PBEsol run on Hg2MgSTe2 (Imm2, #44), (100) face, 6.7-Å-thick slab finished: surface energy = 0.30 J/m2
PBEsol run on rhenium ditelluride (ReTe2) (Pa-3, #205), (001) face, 9.8-Å-thick slab finished: surface energy = 0.71 J/m2
WC run on LiSi2N3 (Cmc2_1, #36), (110) face, 13.8-Å-thick slab (remark: doubtful: it includes the strain energy of another functional's geometry) finished: surface energy = 1.80 J/m2
PBEsol run on CoNiGeSi (P21/m), (001) surface, 5.8 Å film finished: surface energy = 1.91 J/m2
SevenNet-0 (machine-learned potential) run on ordered In0.5Ga0.5Sb (P3m1, #156), (11-20) face, 6.7-Å-thick slab finished: surface energy = 0.29 J/m2
PBEsol run on rubidium germanium chloride (RbGeCl3) (P2_1/m, #11), (100) face, 5.5-Å-thick slab finished: surface energy = 0.10 J/m2
PET-OMat-S (machine-learned potential) run on Al3As2Sb (P3m1), (11-20) surface, 6.3 Å film finished: surface energy = 0.62 J/m2
LDA run on ordered PtGe0.5Si0.5 (P2_1/m, #11), (010) face, 7.3-Å-thick slab (remark: doubtful: it includes the strain energy of another functional's geometry) finished: surface energy = 1.60 J/m2
PBEsol run on TaGeSi (P3_212, #153), (0001) face, 6.6-Å-thick slab finished: surface energy = 2.29 J/m2
PBEsol run on rock-salt BaS (Fm-3m), (110) surface, 11.2 Å film finished: surface energy = 0.73 J/m2
r2SCAN run on Ni-Au-In compound Ni3AuIn2 (I4mm, #107), (100) face, 5.8-Å-thick slab (remark: doubtful: it includes the strain energy of another functional's geometry) finished: surface energy = 1.22 J/m2
LDA run on arsenopyrite-type RuSbTe, (001) face, 12.1-Å-thick slab (remark: doubtful: it includes the strain energy of another functional's geometry) finished: surface energy = 1.17 J/m2
SevenNet-0 (machine-learned potential) run on Cu3In2AlO6 (copper indium aluminum oxide) (C2/m, #12), (100) face, 14.1-Å-thick slab finished: surface energy = 1.51 J/m2
PBEsol run on B3 aluminum arsenide, (110) face, 18.1-Å-thick slab finished: surface energy = 0.81 J/m2
PBE run on Nb-W compound NbW (P2_1/m, #11), (001) face, 15.9-Å-thick slab finished: surface energy = 2.75 J/m2
PBE run on Ni-Pt compound NiPt (R-3m, #166), (11-20) face, 6.8-Å-thick slab finished: surface energy = 1.97 J/m2
r2SCAN run on TiSiGe (C2/m, #12), (100) face, 13.7-Å-thick slab (remark: doubtful: it includes the strain energy of another functional's geometry) finished: surface energy = 1.47 J/m2
PBEsol run on cadmium tin arsenide (CdSnAs2) (R-3m, #166), (11-20) face, 6.0-Å-thick slab finished: surface energy = 0.71 J/m2
revPBE run on Si2CGe (R3m, #160), (11-20) face, 7.0-Å-thick slab (remark: doubtful: it includes the strain energy of another functional's geometry) finished: surface energy = 0.99 J/m2
PET-OMAD-S (machine-learned potential) run on PbSnS2 (R-3m), (11-20) surface, 8.4 Å film finished: surface energy = 0.29 J/m2
PBE run on ZrTaC2 (zirconium tantalum carbide) (R-3m, #166), (10-10) face, 5.6-Å-thick slab (remark: doubtful: it includes the strain energy of another functional's geometry) finished: surface energy = 3.57 J/m2
PBE run on magnesium sulfide (MgS) (P6_3mc, #186), (10-10) face, 7.0-Å-thick slab finished: surface energy = 0.58 J/m2
PBEsol run on AlBN2 (R3m, #160), (11-20) face, 8.5-Å-thick slab finished: surface energy = 1.34 J/m2
LDA run on Heusler TiFe2Sn, (110) face, 4.2-Å-thick slab (remark: doubtful: it includes the strain energy of another functional's geometry) finished: surface energy = 2.17 J/m2